Simulation summary

rev-vdW-DF2 predicts that the ZrSSe-on-GaSe heterobilayer in the AbbA BcA stacking, ZrSSe planes S-Zr-Se bottom to top (site letters run upward, cations lowercase and anions uppercase, layers constrained to equal in-plane lattice constants) (remark: not checked against measurements) has an electrostatic potential step (vacuum above minus below) of -98.9 mV, an interlayer shear mode of rigid layers of 14.9 cm-1 and an interlayer breathing mode of rigid layers of 30.9 cm-1.
HSE06-D3(BJ) on r2SCAN+rVV10 geometries gives a parallel bilayer of H-WTe2 on PtS2 midway between AbC AbA and AbC BcB stacking (site letters run upward, cations lowercase and anions uppercase, layers constrained to equal in-plane lattice constants) (remark: not checked against measurements) an electrostatic potential step (vacuum above minus below) of 188.7 mV.
optB86b-vdW gives a bilayer of PtSSe (S-Pt-Se from the bottom) in AbC CbA stacking (sites lettered from the bottom, anions in capitals) (remark: not checked against measurements) an electrostatic potential step (vacuum above minus below) of 1307.8 mV.
HSE06-D3(BJ) on r2SCAN+rVV10 geometries predicts that a bilayer of ZrSSe (Se-Zr-S from the bottom) on SnSe2 in AbC CaB stacking (sites lettered from the bottom, anions in capitals, strained to a common lattice) (remark: not checked against measurements) has an electrostatic potential step (vacuum above minus below) of 0.4 mV.
optB86b-vdW gives a bilayer of GaSe-type Ga2SSe (S-Ga-Ga-Se from the bottom) in AbbA BaaB stacking (sites lettered from the bottom, anions in capitals) (remark: not checked against measurements) an electrostatic potential step (vacuum above minus below) of 493.4 mV, an interlayer shear mode of rigid layers of 13.7 cm-1 and an interlayer breathing mode of rigid layers of 28.0 cm-1.